HgCdTe2 in Pmn21, native Cd interstitial by r2SCAN+rVV10 with HSE06 band edges (remark: further charges may be stable) → double donor level (2+/+) above Ev 0.45 eV, double donor level (2+/+) below Ec 0.26 eV
(001)-oriented Zn2InGa2 surface in I4/mmm, In-terminated, with Zn beneath and, on the other side, Zn-terminated, with 2 Ga beneath by r2SCAN → γ_avg 0.93 J/m², half the trace of the mean surface stress tensor (tensile positive) -0.1 N/m
Cu3AsS4 in Pmn21, Mo on As's site, in the growth that favours it most by r2SCAN with HSE06 band edges (remark: further charges may be stable) → formation energy in the +1 charge state with the Fermi level at the valence band maximum 0.10 eV
(010)-oriented BaFe2Se3 surface in Pmc21, Se-terminated, with Se and 2 Fe beneath by r2SCAN+rVV10 → specific surface energy 0.59 J/m²
AgGaSiSe4 in I-4, F dopant on a Se site, optimal growth conditions for forming the defect by r2SCAN+rVV10 with HSE06 band edges → formation energy ΔEf with the Fermi level at the center of the bandgap 1.54 eV
(011)-oriented weberite-type Gd3NbO7 surface in C2221, O-terminated, with O and O beneath, from the bulk band edges by r2SCAN → electron affinity χ 3.04 eV
BaAg2CuV2O8 in P-1, neutral Ag vacancy, site 2i at 0.29 0.59 0.09, Ag-rich by r2SCAN → defect formation energy 0.88 eV
Cd2SnSiAs4 in I-4, In on Cd's site, site 2a at 0 0 0, in the growth that favours it most by r2SCAN+rVV10 with HSE06 band edges → formation energy in the +1 charge state with the Fermi level at the valence band maximum -0.48 eV, formation energy in the 0 charge state with the Fermi level at the valence band maximum 0.43 eV
(010)-oriented NaPr2OsO6 surface in P21/c, O-terminated, with O and Pr beneath by r2SCAN (remark: 4f levels left out) → calculated band gap energy at the crystal face 1.23 eV
InGa2N3 in Cmc21, O dopant on a N site, 4a site (0, 0.19, 0.59), in equilibrium with the host's decomposition products by r2SCAN with HSE06 band edges → formation energy in the +1 charge state with the Fermi level at the valence band maximum -1.38 eV, formation energy in the 0 charge state with the Fermi level at the valence band maximum 0.77 eV
(102)-oriented chalcopyrite AgAlS2 surface, S-terminated, with Ag2Al2S2 beneath by r2SCAN → S surface-atom displacement along the outward normal, referenced to the slab center 0.36 angstrom
ZrIrxMn1−xGe (x = 0.75) in Pnma, random alloy by r2SCAN → average sphere-integrated spin moment magnitude per Zr atom 0.06 μ_B, average sphere-integrated spin moment magnitude per Mn atom 3.36 μ_B